1. Al2B4N5As (Amm2): optB88-vdW (remark: doubtful) density of states within about 0.4 eV of the Fermi level 0.154 states/eV per atom
2. ordered MoSe0.75Te1.25 (Pm): DFT (LDA) density of states within about 0.4 eV of the Fermi level 0.346 states/eV per atom
3. Fe2CoCu (P4/mmm): BLYP density of states within about 0.4 eV of the Fermi level 0.818 states/eV per atom, spin polarisation near the Fermi level -26.90 %, largest spin moment on one atom 2.528 μB
4. HfAl (P4/mmm): DFT-PBE density of states within about 0.4 eV of the Fermi level 0.704 states/eV per atom
5. ordered Hf0.6Zr0.4STe (P3m1): PBE+D3(BJ) (remark: doubtful) density of states within about 0.4 eV of the Fermi level 0.262 states/eV per atom
6. hexagonal Laves phase HfFe2, under an applied pressure of 10 GPa: DFT-PBE density of states within about 0.4 eV of the Fermi level 0.952 states/eV per atom, spin polarisation near the Fermi level -8.49 %, largest spin moment on one atom 1.617 μB
7. HfTa3Si4 (Pmma): DFT-PBEsol density of states within about 0.4 eV of the Fermi level 0.399 states/eV per atom
8. Al2B4N5P (Cm): DFT (LDA) density of states within about 0.4 eV of the Fermi level 0.088 states/eV per atom